rock-salt SrO supercell with 2 of its 16 Sr atoms replaced by Be, one quasi-random cell, stress-free, space group P-1, pseudocubic axes a ≤ b ≤ c by PBEsol on r2SCAN+rVV10 geometries (remark: not checked against measurements) -> a-axis Born effective charge averaged over the Be atoms 1.67 e, average Born dynamical charge of Be along b 1.56 e, mean Z*$_{cc}$(Be) 1.51 e, a-axis Born effective charge averaged over the Sr atoms 2.40 e, average Born dynamical charge of Sr along b 2.41 e, mean Z*$_{cc}$(Sr) 2.42 e